Simulation summary

compound, symmetry, theory, energy relative to the composition-weighted average of NaCl and KCl in their Fm-3m forms [meV/atom]
ordered K0.25Na0.75Cl, Pm-3m, WC, 36.04